DFT results

## orthorhombic tin titanium iron hydride SnTiFe2H2 (Amm2)
MACE-MPA-0 (machine-learned potential) results
cell volume per atom: 10.5 A^3/atom

## cubic zirconium nitride Zr3N4 (I-43d)
PBEsol results
cell volume per atom: 15.6 A^3/atom

## orthorhombic lead bismuth tantalum oxide Pb2BiTaO6 (Amm2), biaxially strained by +1.6% in the (001) plane
PBE results
cell volume per atom: 17.9 A^3/atom

## monoclinic AgCu5Sn2 intermetallic (Pm), under uniaxial strain of -0.75% in the [100] direction
LDA results
cell volume per atom: 14.1 A^3/atom